zinc-blende SiGe in F-43m, (110) surface, 11.9 Å film, hydrogen-capped by DFT (LDA) → ionization energy 4.26 eV
GePtS2Se2 in P2/m, freestanding sheet, 2-layer slab by HSEsol → ionization energy 6.32 eV
wurtzite LiI, (10-10) surface plane, d_slab = 4.0 Å by DFT-HSE06 → ionization energy 7.36 eV; vs measured: LiI (Fm-3m): ionisation energy 7.3 eV (photoemission threshold)
GaTe in R3m, freestanding sheet, 4-layer slab by PBE+D3(BJ) (remark: doubtful) → ionization energy 4.64 eV; vs measured: GaTe (C2/m): ionisation energy 4.95 eV
monoclinic ZrO2, (010) surface plane, d_slab = 7.9 Å by DFT (LDA) → ionization energy 4.09 eV
Sc3Ga2N5 in C2/m, (100) surface plane, d_slab = 18.0 Å by DFT-r2SCAN → ionization energy 4.43 eV
LaTaO4 in P2/c, (010) surface plane, d_slab = 17.0 Å by DFT-r2SCAN → ionization energy 7.03 eV
CdIn4As4S in R3m, (11-20) surface plane, d_slab = 4.3 Å by r²SCAN+D3(BJ) → ionization energy 5.42 eV